Relaxed structures from a DFT study of the gas-phase silylation HfF4 + SiHCl3 → Hf(SiCl3)F3 + HF

They can include metastable forms and fragments. Learned potentials proposed many of the starting structures.

The products' complex (3 Cl, 4 F, 1 H, 1 Hf and 1 Si atoms, singlet), relaxed in ωB97X-D3(BJ):
10
pbc="F F F"
Hf 0.41 -1.274 0.543
F 1.958 0.151 -0.411
F -1.156 -2.101 1.218
F 1.496 -1.057 2.089
F 0.984 -2.462 -0.827
Cl -2.459 0.561 -1.717
Si -1.074 0.908 -0.255
H 1.579 0.991 -0.74
Cl 0.263 2.322 -1.133
Cl -2.001 1.96 1.232
